DFT results

We ran r2SCAN+U on FeGa<sub>7</sub>BAs<sub>9</sub>O<sub>36</sub> (C2) and found that its formation energy is -1.73 eV per atom.

When Ag<sub>3</sub>Os<sub>4</sub>Er<sub>7</sub> (P4/mmm) is calculated with r2SCAN, the formation energy is -0.39 eV per atom.

When Sr2MgF6 (I4/mmm) is calculated with r2SCAN+rVV10, the formation energy is -4.09 eV per atom.

We ran r2SCAN on Ni12P5 (I4/m) and found that its formation energy is -0.48 eV per atom.